DFT results

Q: What does DFT (r2SCAN) give for a (10-11)-oriented Nb<sub>2</sub>AlC MAX phase surface (C-terminated, with Al beneath and, on the other side, Al-terminated, with Nb beneath)?
A: The averaged surface energy E<sub>surf</sub> is 2.47 J/m^2 and the mean tensile surface stress τ (in-plane average) is 1.3 N/m.

Task: estimate the DFT (r2SCAN) result for a (01-12)-oriented Sc<sub>4</sub>Ir<sub>3</sub>Zn surface (R-3m) (terminated by 2 Sc, with 2 Ir beneath and, on the other side, IrZn-terminated, with 2 Sc beneath).
Answer: averaged surface energy E<sub>surf</sub> 1.91 J/m^2 and mean tensile surface stress τ (in-plane average) 2.0 N/m